## LiBi [P4/mmm]
r2SCAN with spin–orbit coupling results
remark: not checked against measurements
a-axis ρ₀λ figure of merit in the constant-mean-free-path approximation: 10.6 ×10⁻¹⁶ Ω m²
product of bulk resistivity and electron mean free path for current along c, with constant mean free path: 21.4 ×10⁻¹⁶ Ω m²
product of bulk resistivity and electron mean free path, averaged over current directions, with constant mean free path: 12.7 ×10⁻¹⁶ Ω m²

## non-crystalline SiO2 with 4.1 surface OH groups per square nanometer, reaction Si(nBu)(OH)3 → C4H11O3Si* + H* (by O-H scission, opening one of the surface's Si-O bonds; Si(nBu)(OH)3 = butyltrihydroxysilane), 1.45 nm² cell
r2SCAN+rVV10 results
remark: one patch of a glass that a learned potential made; the slab has a lower form
Bader charge of the reacting Si atom at the transition state: 3.36 e
Bader charge of the reacting H atom at the transition state: 0.64 e

## aqueous complexation equilibrium VO2(H2O)4⁺ + C2H2O4 = VO(C2HO4)(OH)(H2O)2⁺ + 2 H2O, ligand, in any protonation state: oxalate
DLPNO-CCSD(T)/CBS//B3LYP-D4 plus ωB97M-V/SMD solvation with no outer waters results
remark: not checked against measurements, and ωB97M-V/SMD's mean absolute error on binding constants is 8.1 log units
decadic logarithm of K_eq at 25 °C: -6.3

## amorphous In-Zn oxide (In:Zn = 1:3), O atom (bonded to 1 In and 3 Zn at 1.93 to 2.26 Å), defect-free, quenched sample 1
HSE06 on r2SCAN geometries results
remark: such values missed their lab check; a learned potential made the glass
nuclear quadrupole coupling constant C_Q of ¹⁷O: 3.28 MHz